Relaxed structures from a DFT study of Sn on In's site near the interface of amorphous HfO2 on amorphous In3GaZn2O8

They can include metastable forms and reference structures, such as a clean host or a free molecule. Learned potentials proposed many of the starting structures, and made any amorphous part.

A periodic cell (Ga10Hf40In29O160SnZn20, net moment 1 μB), relaxed in r2SCAN:
260
Lattice="11 0 0 0 11 0 0 0 26.6804" pbc="T T T"
O 4.372 5.72 0.33
In 1.712 9.227 0.253
O 5.081 10.989 0.499
Ga 0.797 4.082 0.744
O 3.462 8.245 0.714
In 9.599 1.838 0.916
O 10.36 5.326 0.898
Zn 5.075 1.859 1.073
O 0.393 7.722 1.108
O 7.076 5.265 1.452
Zn 6.891 7.455 1.451
O 7.453 9.641 1.481
O 8.825 7.293 1.629
In 9.618 9.414 1.79
O 0.546 2.606 1.914
O 0.692 10.183 1.878
In 1.859 0.951 1.972
O 1.891 5.08 1.95
In 4.811 9.516 1.963
In 3.651 6.502 2.089
Zn 7.217 0.394 2.312
O 3.561 2.163 2.393
Sn 8.888 5.316 2.362
O 9.23 0.457 2.481
O 6.433 2.268 2.493
Zn 5.914 4.104 2.458
Ga 0.762 6.495 2.451
O 9.111 3.316 2.73
O 5.37 7.617 2.747
O 3.106 10.429 2.932
Zn 3.027 3.794 3.285
O 2.135 7.369 3.315
O 4.59 5.028 3.443
O 5.763 10.703 3.531
O 10.447 5.955 3.614
In 1.528 9.281 3.74
Zn 4.233 0.877 3.829
O 10.252 9.096 3.876
Zn 7.738 2.447 3.961
In 0.007 3.327 3.991
O 7.901 5.625 4.171
O 0.704 1.245 4.255
In 9.929 0.127 4.535
In 5.718 6.606 4.665
In 9.214 7.433 4.712
O 1.846 3.993 4.754
O 7.985 0.707 4.934
O 7.25 8.1 4.866
In 6.621 9.957 5.332
O 3.492 1.365 5.486
O 9.786 3.67 5.616
O 7.043 3.118 5.668
O 3.824 6.93 5.689
Ga 8.088 4.666 5.841
O 1.849 9.321 5.792
In 1.537 1.145 6.246
In 2.596 5.274 6.221
O 6.345 5.541 6.335
O 4.738 9.726 6.346
O 10.649 0.052 6.534
O 9.896 7.969 6.579
Ga 3.354 8.483 6.557
Ga 4.258 0.438 6.902
Zn 5.498 3.607 6.866
In 7.624 1.446 6.961
Zn 0.323 9.19 7.011
O 7.464 10.368 7.208
O 5.565 1.596 7.42
O 8.832 5.335 7.424
O 3.832 4.263 7.496
O 1.001 5.549 7.469
In 10.573 3.988 7.668
O 2.737 0.319 7.907
O 0.852 2.272 7.925
Ga 9.145 7.064 7.956
O 9.074 2.349 8.082
Zn 6.358 6.08 8.161
O 2.851 8.102 8.296
In 10.301 0.594 8.576
O 6.337 4.107 8.789
O 7.533 7.565 8.754
O 0.502 9.78 8.885
Zn 1.464 6.731 8.976
In 7.025 9.688 9.1
O 10.417 7.035 9.296
Zn 5.412 1.324 9.428
Zn 2.126 1.962 9.365
In 2.643 9.823 9.529
In 4.312 4.476 9.554
O 4.969 10.392 9.604
O 7.284 1.217 9.708
O 9.051 10.039 9.742
In 8.01 3.371 9.758
O 10.04 4.257 9.803
O 5.267 6.446 9.814
O 3.985 2.46 9.893
O 2.643 5.653 10.237
Ga 10.513 8.809 10.271
O 10.426 1.215 10.53
O 2.313 0.476 10.75
O 1.341 8.018 10.726
Ga 9.8 5.919 10.79
In 7.001 7.073 11.002
In 3.745 7.224 11.074
O 1.648 2.977 11.2
O 7.999 5.27 11.174
O 6.647 9.104 11.178
In 8.522 0.576 11.26
O 9.164 7.671 11.34
In 10.6 3.046 11.597
O 3.542 9.174 11.616
Ga 5.151 10.141 11.574
O 8.489 2.704 11.778
Zn 0.761 0.396 11.853
In 3.561 1.934 11.94
O 4.052 4.084 12.101
In 2.029 4.806 12.116
O 10.806 9.702 12.088
O 5.437 0.903 12.241
O 10.867 5.253 12.191
O 5.372 6.781 12.534
In 1.346 8.359 12.802
Zn 8.054 4.229 12.908
In 9.126 8.804 13.109
O 8.072 10.71 13.057
O 10.816 1.519 13.162
O 2.564 6.597 13.226
Ga 4.981 5.12 13.262
O 2.61 1.006 13.581
O 5.21 9.865 13.687
O 6.399 4.118 13.802
O 10.707 7.522 13.895
O 1.228 3.941 13.972
Zn 5.863 8.053 13.984
O 7.715 7.701 14.071
Hf 6.363 0.432 14.223
Zn 3.381 10.377 14.34
O 9.201 4.613 14.421
Hf 10.981 5.607 14.391
Zn 9.774 0.728 14.679
Hf 1.18 2.046 14.693
O 2.238 8.783 14.699
O 4.317 5.305 15.006
O 5.201 1.944 15.096
O 8.078 0.451 15.409
Hf 3.139 6.992 15.353
O 0.477 10.953 15.388
Zn 8.288 6.719 15.567
O 10.428 2.436 15.674
O 4.896 7.985 15.678
Hf 5.817 3.908 15.77
O 1.491 5.922 15.858
O 2.461 2.389 16.234
O 5.854 10.775 16.187
O 10.001 5.967 16.272
O 3.115 10.733 16.298
O 7.482 2.818 16.386
Hf 9.254 3.877 16.434
O 6.948 5.462 16.388
Hf 1.364 9.748 16.663
Hf 4.339 1.22 16.847
O 7.643 7.956 17.048
Hf 5.814 8.947 17.204
Hf 7.789 0.931 17.328
O 2.518 7.837 17.312
O 4.656 3.423 17.351
O 10.807 8.303 17.378
O 0.139 4.121 17.603
Hf 0.648 6.433 17.672
O 9.484 10.694 17.664
Hf 2.02 3.326 17.918
O 8.623 4.655 18.226
O 5.94 1.285 18.317
O 9.242 2.086 18.258
Hf 9.044 8.818 18.332
Hf 7.074 6.03 18.352
O 5.307 7.396 18.432
O 4.492 9.908 18.537
O 7.229 10.038 18.529
O 1.296 10.676 18.478
O 3.362 1.89 18.681
O 2.191 5.191 18.731
O 0.894 2.141 19.128
Hf 10.488 0.568 19.232
Hf 3.587 8.15 19.342
Hf 5.235 3.007 19.436
Hf 10.05 3.682 19.435
O 5.981 4.826 19.361
O 10.678 5.875 19.514
O 8.348 7.197 19.49
O 1.471 7.719 19.741
O 10.012 9.488 20.002
Hf 5.912 10.713 20.045
Hf 2.507 0.667 20.084
O 6.827 2.436 20.497
Hf 1.525 5.782 20.647
O 4.52 1.045 20.731
O 9.826 1.942 20.713
O 8.722 4.505 20.745
O 3.619 6.602 20.664
O 2.725 9.697 20.731
O 5.111 9.059 20.931
O 0.644 0.182 21.008
O 0.492 3.994 21.042
O 4.278 3.694 21.134
Hf 9.297 6.354 21.14
Hf 0.705 9.074 21.193
O 7.35 10.688 21.392
O 2.301 1.925 21.711
O 0.101 6.979 21.896
Hf 7.485 3.478 21.983
Hf 0.323 2.143 22.076
O 8.026 7.621 22.086
Hf 4.4 5.493 22.202
O 6.414 5.201 22.377
O 2.263 5.632 22.542
Hf 4.145 2.152 22.646
Hf 3.913 9.128 22.582
Hf 8.207 9.533 22.66
O 1.967 8.553 22.823
O 10.222 9.403 22.796
O 4.169 0.033 23.113
O 8.864 5.382 23.093
O 6.184 2.36 23.247
O 8.89 2.613 23.275
O 4.814 7.357 23.278
O 4.039 4.058 23.621
O 0.611 0.666 23.726
O 0.437 3.246 23.81
Hf 7.253 6.593 23.79
Hf 1.356 6.86 23.828
O 7.27 8.654 24.263
O 8.616 10.917 24.258
Hf 9.724 4.196 24.532
O 3.222 1.851 24.568
Hf 7.516 1.705 24.671
Hf 10.508 10.248 24.686
O 6.126 0.185 24.904
O 10.937 5.896 24.925
O 3.755 9.187 24.852
O 5.766 5.783 24.998
O 2.807 6.296 25.063
O 0.574 8.493 25.234
Hf 4.121 0.112 25.251
Hf 1.179 1.889 25.269
O 8.057 3.499 25.503
O 8.385 6.273 25.493
Hf 3.861 4.294 25.594
Hf 4.496 7.369 25.581
Hf 7.271 9.895 26.072
O 10.838 0.563 26.198
O 10.608 3.112 26.184
O 9.282 9.127 26.227
O 5.312 3.14 26.346
O 2.159 3.513 26.296
Zn 6.77 4.688 26.304
Hf 10.014 7.103 26.335
O 2.382 0.298 26.498
O 7.914 0.95 26.626
O 6.039 8.291 26.559

A periodic cell (Ga10Hf40In29O160SnZn20, charge +1), relaxed in r2SCAN:
260
Lattice="11 0 0 0 11 0 0 0 26.6804" pbc="T T T"
In 1.712 9.229 0.246
O 4.382 5.73 0.343
O 5.08 0.001 0.516
Ga 0.811 4.08 0.749
O 3.457 8.251 0.729
In 9.609 1.838 0.914
O 10.383 5.338 0.927
Zn 5.069 1.867 1.075
O 0.382 7.744 1.124
O 7.09 5.267 1.458
Zn 6.895 7.459 1.459
O 7.465 9.637 1.489
O 8.826 7.295 1.662
In 9.622 9.421 1.786
In 1.875 0.952 1.949
O 0.561 2.608 1.932
O 0.693 10.196 1.883
O 1.898 5.082 1.956
In 4.815 9.515 1.959
In 3.647 6.51 2.094
Zn 7.21 0.412 2.261
O 3.563 2.163 2.404
Zn 5.904 4.111 2.428
Sn 8.893 5.317 2.373
Ga 0.754 6.49 2.443
O 9.23 0.467 2.487
O 6.436 2.28 2.495
O 9.12 3.319 2.741
O 5.367 7.62 2.759
O 3.106 10.43 2.931
Zn 3.03 3.8 3.281
O 2.123 7.367 3.316
O 4.596 5.029 3.44
O 5.767 10.715 3.518
O 10.448 5.965 3.625
In 1.522 9.281 3.717
Zn 4.227 0.869 3.837
O 10.245 9.108 3.877
Zn 7.73 2.443 3.963
In 0.016 3.317 3.993
O 7.908 5.628 4.18
O 0.693 1.239 4.27
In 9.918 0.133 4.535
O 1.846 4.006 4.744
In 5.72 6.605 4.665
In 9.209 7.435 4.698
O 7.981 0.708 4.94
O 7.251 8.107 4.852
In 6.614 9.962 5.314
O 3.481 1.353 5.49
O 9.788 3.65 5.606
O 7.046 3.113 5.672
O 3.815 6.93 5.671
Ga 8.09 4.657 5.841
O 1.832 9.339 5.766
In 2.598 5.272 6.223
In 1.532 1.095 6.252
O 6.347 5.545 6.331
O 4.726 9.723 6.313
O 10.629 0.03 6.528
Ga 3.338 8.488 6.529
O 9.896 7.948 6.564
Ga 4.255 0.426 6.907
Zn 5.501 3.601 6.873
In 7.617 1.435 6.975
Zn 0.317 9.172 7.009
O 7.444 10.356 7.194
O 5.558 1.589 7.411
O 8.842 5.32 7.412
O 3.841 4.274 7.493
O 0.999 5.533 7.464
In 10.577 3.97 7.665
O 2.732 0.285 7.901
O 0.852 2.249 7.912
Ga 9.145 7.049 7.948
O 9.079 2.339 8.071
Zn 6.344 6.072 8.164
O 2.815 8.1 8.252
In 10.297 0.583 8.575
O 7.532 7.551 8.737
O 6.338 4.099 8.782
O 0.49 9.772 8.872
Zn 1.462 6.72 8.977
In 7.02 9.668 9.089
O 10.415 7.024 9.285
Zn 5.412 1.313 9.432
Zn 2.116 1.944 9.365
In 2.632 9.792 9.534
In 4.31 4.467 9.563
O 4.976 10.381 9.583
O 7.287 1.219 9.685
O 9.042 10.032 9.726
In 8.012 3.368 9.755
O 10.04 4.246 9.792
O 5.264 6.437 9.819
O 3.979 2.448 9.877
O 2.64 5.649 10.232
Ga 10.505 8.802 10.264
O 10.422 1.204 10.526
O 2.308 0.459 10.74
O 1.337 8.024 10.71
Ga 9.8 5.909 10.783
In 7.002 7.061 11.005
In 3.751 7.193 11.118
O 1.647 2.964 11.188
O 8.001 5.258 11.164
O 6.647 9.092 11.165
In 8.513 0.568 11.251
O 9.163 7.662 11.33
In 10.598 3.035 11.597
O 3.548 9.16 11.589
Ga 5.153 10.128 11.565
O 8.486 2.695 11.768
Zn 0.76 0.388 11.855
In 3.559 1.921 11.931
O 4.057 4.08 12.081
In 2.026 4.791 12.111
O 10.8 9.694 12.079
O 5.437 0.893 12.22
O 10.864 5.239 12.181
O 5.392 6.766 12.541
In 1.339 8.349 12.794
Zn 8.051 4.215 12.907
O 8.063 10.7 13.044
In 9.126 8.797 13.105
O 10.815 1.512 13.16
O 2.589 6.597 13.188
Ga 4.983 5.103 13.262
O 2.609 0.998 13.571
O 5.207 9.857 13.675
O 6.397 4.097 13.798
O 10.707 7.505 13.88
O 1.229 3.934 13.963
Zn 5.868 8.049 13.99
O 7.72 7.695 14.07
Hf 6.362 0.423 14.22
Zn 3.38 10.37 14.338
O 9.196 4.598 14.418
Hf 10.973 5.592 14.387
Zn 9.778 0.725 14.684
Hf 1.183 2.037 14.693
O 2.239 8.771 14.684
O 4.314 5.298 14.999
O 5.198 1.932 15.093
O 8.079 0.44 15.402
Hf 3.142 6.991 15.352
O 0.482 10.949 15.386
Zn 8.286 6.713 15.57
O 10.432 2.433 15.672
O 4.898 7.98 15.679
Hf 5.817 3.899 15.77
O 1.488 5.921 15.843
O 2.462 2.381 16.234
O 5.857 10.765 16.184
O 9.999 5.956 16.268
O 3.117 10.721 16.294
O 7.481 2.807 16.384
Hf 9.251 3.867 16.437
O 6.949 5.452 16.389
Hf 1.363 9.742 16.667
Hf 4.34 1.21 16.846
O 7.643 7.948 17.052
Hf 5.816 8.94 17.207
Hf 7.79 0.921 17.325
O 2.517 7.829 17.304
O 4.66 3.414 17.352
O 10.807 8.293 17.378
O 0.139 4.117 17.604
Hf 0.648 6.423 17.665
O 9.486 10.686 17.664
Hf 2.02 3.319 17.919
O 8.623 4.647 18.231
O 5.941 1.277 18.317
O 9.243 2.08 18.256
Hf 9.046 8.81 18.334
Hf 7.072 6.022 18.355
O 5.306 7.388 18.433
O 4.493 9.903 18.539
O 7.231 10.032 18.531
O 1.296 10.67 18.479
O 3.363 1.884 18.682
O 2.191 5.185 18.731
O 0.894 2.136 19.133
Hf 10.488 0.563 19.232
Hf 3.592 8.145 19.346
Hf 5.236 2.998 19.435
Hf 10.05 3.678 19.436
O 5.984 4.817 19.37
O 10.68 5.873 19.517
O 8.346 7.19 19.494
O 1.477 7.716 19.745
O 10.015 9.481 20.005
Hf 5.915 10.71 20.045
Hf 2.508 0.662 20.085
O 6.826 2.421 20.501
Hf 1.528 5.778 20.645
O 4.52 1.039 20.735
O 9.825 1.939 20.715
O 3.622 6.596 20.669
O 2.725 9.694 20.739
O 8.728 4.501 20.758
O 5.11 9.053 20.932
O 0.644 0.18 21.011
O 0.495 3.989 21.046
O 4.286 3.686 21.142
Hf 9.299 6.354 21.138
Hf 0.707 9.07 21.194
O 7.347 10.681 21.401
O 2.305 1.92 21.718
O 0.103 6.976 21.902
Hf 7.483 3.468 21.98
Hf 0.325 2.142 22.071
O 8.026 7.619 22.094
Hf 4.403 5.486 22.203
O 6.418 5.196 22.386
O 2.267 5.626 22.547
Hf 4.148 2.147 22.647
Hf 3.914 9.126 22.581
Hf 8.205 9.529 22.668
O 1.968 8.55 22.831
O 10.22 9.403 22.803
O 4.181 0.027 23.122
O 8.871 5.387 23.109
O 6.188 2.355 23.262
O 8.888 2.612 23.283
O 4.812 7.357 23.289
O 4.043 4.054 23.63
O 0.617 0.661 23.732
O 0.438 3.24 23.817
Hf 7.258 6.587 23.793
Hf 1.36 6.854 23.825
O 7.272 8.647 24.279
O 8.615 10.913 24.276
Hf 9.727 4.192 24.532
O 3.224 1.843 24.575
Hf 7.52 1.705 24.678
Hf 10.513 10.248 24.684
O 6.131 0.182 24.921
O 10.942 5.895 24.938
O 3.745 9.188 24.868
O 5.77 5.785 25.007
O 2.81 6.293 25.075
O 0.574 8.492 25.242
Hf 4.127 0.109 25.254
Hf 1.185 1.893 25.265
O 8.074 3.489 25.525
O 8.384 6.272 25.516
Hf 3.867 4.304 25.599
Hf 4.497 7.371 25.58
Hf 7.279 9.887 26.074
O 10.842 0.569 26.205
O 10.62 3.123 26.202
O 9.29 9.126 26.241
O 2.175 3.505 26.309
Zn 6.789 4.697 26.301
Hf 10.019 7.101 26.34
O 5.319 3.16 26.369
O 2.386 0.296 26.512
O 6.028 8.304 26.583
O 7.912 0.948 26.653

A periodic cell (Ga10Hf40In29O160SnZn20, charge +1), relaxed in r2SCAN:
260
Lattice="11 0 0 0 11 0 0 0 26.6804" pbc="T T T"
In 1.702 9.248 0.247
O 4.359 5.817 0.341
O 5.082 10.956 0.488
Ga 0.787 4.095 0.739
O 3.452 8.287 0.732
In 9.59 1.852 0.911
O 10.35 5.345 0.914
Zn 5.015 1.771 1.092
O 0.387 7.739 1.105
O 7.096 5.324 1.425
Zn 6.888 7.478 1.456
O 7.445 9.665 1.484
O 8.828 7.322 1.668
In 9.602 9.432 1.786
O 0.53 2.625 1.92
O 1.879 5.091 1.943
O 0.672 10.193 1.881
In 1.827 0.958 1.985
Zn 5.744 4.082 2.033
In 4.793 9.521 1.982
In 3.623 6.537 2.11
Zn 7.202 0.42 2.305
O 3.523 2.144 2.417
Sn 8.867 5.325 2.377
Ga 0.736 6.493 2.434
O 9.225 0.473 2.475
O 6.412 2.266 2.457
O 9.092 3.329 2.742
O 5.359 7.63 2.756
O 3.079 10.431 2.943
Zn 3.046 3.81 3.282
O 4.622 5.006 3.331
O 2.095 7.372 3.322
O 5.738 10.712 3.532
O 10.437 5.964 3.618
In 1.494 9.284 3.725
Zn 4.201 0.869 3.851
Zn 7.632 2.495 3.936
O 10.229 9.125 3.882
In 0.001 3.34 3.985
O 7.911 5.639 4.192
O 0.682 1.249 4.255
In 9.893 0.16 4.528
In 5.734 6.55 4.619
O 1.844 4.01 4.732
In 9.198 7.445 4.695
O 7.236 8.101 4.837
O 7.947 0.718 4.912
In 6.6 9.949 5.317
O 3.468 1.357 5.504
O 9.792 3.664 5.612
O 3.818 6.913 5.642
O 7.044 3.119 5.682
Ga 8.091 4.66 5.847
O 1.829 9.329 5.768
In 1.519 1.102 6.247
In 2.591 5.27 6.221
O 6.34 5.542 6.326
O 4.718 9.72 6.321
O 10.62 0.036 6.516
Ga 3.341 8.468 6.514
O 9.892 7.945 6.562
Ga 4.244 0.421 6.916
Zn 5.496 3.599 6.875
In 7.614 1.433 6.955
Zn 0.31 9.173 7.001
O 7.452 10.355 7.186
O 5.556 1.582 7.406
O 8.832 5.318 7.425
O 3.834 4.271 7.492
O 0.995 5.533 7.463
In 10.573 3.971 7.667
O 2.718 0.287 7.905
O 0.844 2.248 7.911
Ga 9.14 7.049 7.948
O 9.071 2.335 8.065
Zn 6.338 6.075 8.155
O 2.817 8.091 8.242
In 10.289 0.582 8.57
O 7.526 7.555 8.734
O 6.331 4.098 8.781
O 0.484 9.771 8.863
Zn 1.462 6.72 8.972
In 7.018 9.673 9.084
O 10.413 7.023 9.284
Zn 5.412 1.314 9.428
Zn 2.115 1.937 9.359
In 2.627 9.786 9.527
In 4.306 4.466 9.561
O 4.973 10.381 9.577
O 7.284 1.214 9.687
In 8.008 3.366 9.75
O 9.039 10.031 9.724
O 10.038 4.242 9.791
O 5.261 6.436 9.814
O 3.976 2.446 9.872
O 2.637 5.649 10.23
Ga 10.502 8.801 10.259
O 10.42 1.202 10.521
O 2.307 0.453 10.737
O 1.338 8.03 10.701
Ga 9.797 5.907 10.781
In 7.001 7.062 10.996
In 3.751 7.193 11.114
In 8.512 0.567 11.25
O 1.646 2.962 11.185
O 7.998 5.258 11.16
O 6.646 9.093 11.16
O 9.161 7.661 11.327
In 10.597 3.033 11.592
O 3.548 9.159 11.588
Ga 5.151 10.129 11.559
Zn 0.759 0.387 11.848
O 8.485 2.694 11.765
In 3.558 1.92 11.925
O 4.057 4.08 12.075
In 2.026 4.79 12.107
O 10.799 9.693 12.074
O 5.435 0.892 12.217
O 10.864 5.238 12.178
O 5.393 6.765 12.536
In 1.341 8.35 12.788
Zn 8.051 4.216 12.903
O 8.064 10.699 13.042
In 9.126 8.796 13.101
O 10.817 1.511 13.156
O 2.588 6.597 13.183
Ga 4.984 5.102 13.256
O 2.611 0.998 13.568
O 5.209 9.858 13.674
O 6.397 4.096 13.795
O 10.71 7.506 13.875
O 1.231 3.935 13.96
Zn 5.869 8.049 13.984
O 7.721 7.696 14.069
Hf 6.362 0.424 14.216
Zn 3.381 10.37 14.333
O 9.196 4.602 14.415
Hf 10.975 5.593 14.383
Zn 9.78 0.726 14.68
Hf 1.186 2.037 14.689
O 2.24 8.772 14.68
O 4.315 5.299 14.994
O 5.2 1.934 15.091
Hf 3.143 6.992 15.346
O 8.08 0.444 15.399
O 0.484 10.951 15.384
Zn 8.289 6.712 15.565
O 10.434 2.436 15.666
O 4.9 7.98 15.675
Hf 5.817 3.901 15.767
O 1.491 5.922 15.84
O 2.464 2.378 16.23
O 5.86 10.768 16.182
O 10.002 5.958 16.265
O 3.12 10.722 16.29
O 7.482 2.81 16.382
Hf 9.254 3.868 16.433
O 6.949 5.454 16.385
Hf 1.367 9.744 16.663
Hf 4.342 1.21 16.844
O 7.645 7.95 17.047
Hf 5.818 8.942 17.202
Hf 7.793 0.925 17.321
O 4.656 3.418 17.349
O 2.52 7.83 17.301
O 10.81 8.296 17.375
O 0.146 4.12 17.599
Hf 0.653 6.426 17.661
O 9.489 10.689 17.66
Hf 2.028 3.323 17.912
O 9.251 2.085 18.244
O 8.627 4.65 18.227
O 5.944 1.283 18.317
Hf 7.075 6.024 18.349
Hf 9.048 8.813 18.329
O 5.308 7.39 18.43
O 4.495 9.905 18.534
O 7.233 10.035 18.526
O 1.301 10.672 18.477
O 3.368 1.887 18.681
O 2.198 5.188 18.731
O 0.903 2.141 19.128
Hf 10.495 0.567 19.224
Hf 3.596 8.146 19.342
Hf 5.235 3.003 19.435
Hf 10.057 3.679 19.429
O 5.983 4.82 19.361
O 10.686 5.874 19.513
O 8.352 7.191 19.485
O 1.481 7.718 19.741
O 10.013 9.484 20.004
Hf 5.917 10.716 20.038
Hf 2.513 0.67 20.088
O 6.831 2.438 20.496
Hf 1.532 5.779 20.643
O 4.527 1.048 20.736
O 9.832 1.939 20.701
O 3.623 6.604 20.679
O 2.731 9.699 20.733
O 8.736 4.505 20.752
O 5.116 9.059 20.925
O 0.649 0.185 21.008
O 0.496 3.989 21.044
Hf 9.304 6.357 21.131
O 4.293 3.694 21.155
Hf 0.712 9.075 21.186
O 7.353 10.697 21.391
O 2.31 1.925 21.724
O 0.106 6.974 21.899
Hf 7.482 3.489 21.973
Hf 0.324 2.145 22.067
O 8.026 7.627 22.076
Hf 4.396 5.49 22.218
O 6.413 5.214 22.373
O 2.263 5.619 22.549
Hf 3.917 9.129 22.568
Hf 8.222 9.536 22.642
Hf 4.152 2.157 22.656
O 1.973 8.544 22.819
O 10.238 9.405 22.796
O 4.173 0.031 23.116
O 8.857 5.399 23.104
O 8.917 2.616 23.244
O 6.199 2.366 23.258
O 4.83 7.371 23.282
O 0.632 0.669 23.734
O 4.062 4.056 23.661
O 0.45 3.247 23.812
Hf 7.237 6.616 23.769
Hf 1.355 6.859 23.819
O 8.632 10.916 24.244
O 7.274 8.676 24.252
Hf 9.74 4.193 24.505
Hf 7.557 1.691 24.635
O 3.251 1.854 24.599
Hf 10.523 10.254 24.679
O 6.127 0.212 24.911
O 10.927 5.907 24.929
O 3.719 9.188 24.852
O 5.752 5.796 24.998
O 2.812 6.29 25.063
Hf 4.118 0.101 25.243
O 0.574 8.499 25.237
Hf 1.192 1.899 25.273
O 8.055 3.495 25.47
O 8.36 6.301 25.507
Hf 3.854 4.361 25.628
Hf 4.494 7.4 25.588
Hf 7.272 9.908 26.068
O 10.845 0.576 26.201
O 10.602 3.128 26.186
Zn 6.895 4.809 26.244
O 9.282 9.139 26.234
O 2.154 3.541 26.291
Hf 10.01 7.115 26.337
O 2.386 0.311 26.516
O 7.926 0.96 26.608
O 6.046 8.306 26.555
O 5.255 3.336 26.678
